DFT results

CCSD(T)//ωB97X-D3(BJ) predicts that electron-impact ion-pair formation from gas-phase C₂F₅I giving CF₂ICF₂⁺ and F⁻ (parent molecule: pentafluoroiodoethane) (remark: not checked against measurements) has a thermodynamic energy threshold E_thr at 0 K of 10.45 eV.

r²SCAN predicts that an In atom (with a share of the trapped electrons; neighbours O at 2.22, 2.25, 2.25, 2.28 and 2.30 Å; nearest metal Ga at 2.92 Å; 1.92 Å from the defect) at an O vacancy (charge 0; the missing O was bonded to 1 In, 1 Ga and 2 Zn; nearest metals Ga at 1.5 Å, In at 1.9 Å, Zn at 2.2 Å, Zn at 2.5 Å and In at 3.5 Å) in amorphous InGaZnO4 (cooled at 270 K/ps) (remark: such values missed their lab check, which had only other elements; a learned potential made the glass) has a quadrupole coupling constant C_Q of ¹¹⁵In of -128 MHz and a η (EFG) of 0.31.

HSE06 on r2SCAN+rVV10 geometries gives TiO₂ (brookite, 16 f.u.) with Be-for-Ti substitution (×1) and O vacancy (×1) (lowest-energy configuration found, zero stress) (remark: the same calculation in r2SCAN+rVV10 missed its lab check; the rutile cell is partly reconstructed; the rutile cell can't hold a distortion that may lower it; the brookite cell is partly reconstructed; these methods wrongly put other TiO2 phases below rutile; the brookite cell's phonons weren't tested) an energy relative to rutile of -15.5 meV per formula unit.

HSE06 ΔSCF gives an O atom (bonded to 2 Al at 1.69 to 1.74 Å with an angle of 130°; 3.0 Å from the defect's centre; 1.2 Å into the amorphous Al2O3 from the interface at the N face (000-1) of Al0.25Ga0.75N) at an O vacancy (charge +2; 3.9 Å into the amorphous Al2O3 from the interface at the N face (000-1) of Al0.25Ga0.75N) in a stack of Al2O3 on Al0.25Ga0.75N(0001) (remark: atoms' shifts narrowly missed their lab check; one small model of the interface; the glass has partly ordered; includes a wider rearrangement of the stack; atoms move off their sites) a change in the same atom's O 1s binding energy on introducing the defect of -1.31 eV.

scalar-relativistic Hartree-Fock gives the isolated neutral Ni–Tc diatomic system (lowest state found, E(AB) − E(A) − E(B)) (remark: not checked against measurements) a V(r = 0.3 Å) of 7751.7 eV, a V(r = 0.35 Å) of 5207.3 eV, a V(r = 0.4 Å) of 3613.7 eV, a V(r = 0.45 Å) of 2573.6 eV, a V(r = 0.5 Å) of 1887.9 eV and a V(r = 0.6 Å) of 1020.4 eV.

r2SCAN + a wind-force scattering model predicts that the exchange of a host Zr atom with a neighboring Zr vacancy in dizirconium silicide in I4/mcm (3.53 Å hop along (0.18, -0.5, 0) in fractional coordinates) (remark: this method missed its lab check; not relaxed in its magnetic state; its sign is often wrong in transition metals) has a wind effective charge–resistivity product K for current along the hop direction (negative if the atom is pushed with the electrons) of -88 uOhm cm.

RPBE//rev-vdW-DF2 gives the loss of one H atom from adsorbed HCHO to the Al/Ir-terminated IrAl(110) surface, leaving HCO* and H* (remark: not checked against measurements) a ΔrE for separately adsorbed species of -0.69 eV.

LAK on r2SCAN geometries predicts that a Zn atom (bonded to 5 O at 1.95 to 2.27 Å) in amorphous In-Zn-O with In:Zn = 1:1 (non-defective cell, melt-quench realization 3) (remark: such values missed their lab check; a learned potential made the glass; the sign means little, as η is near 1) has a nuclear quadrupole coupling constant C_Q of ⁶⁷Zn of 19.6 MHz.